V_W near the h-BN/1L-WSe₂ interface, interface 2, 3.2 Å into the single-layer WSe₂, bonded to 6 Se | HSE06+D3(BJ) (remark: one site in one model; one charge is only metastable; includes a wider rearrangement of the stack; not converged with the cell's size; this method missed its lab check) | vertical level above valence band of monolayer WSe2 (charge +1 to 0) 0.09 eV | relaxation energy after the vertical transition (charge +1 to 0) 0.10 eV | vertical level above valence band of monolayer WSe2 (charge 0 to +1) -0.25 eV | relaxation energy after the vertical transition (charge 0 to +1) 0.24 eV | mass-weighted displacement ΔQ between the charge states (+1/0) 3.9 amu^½ Å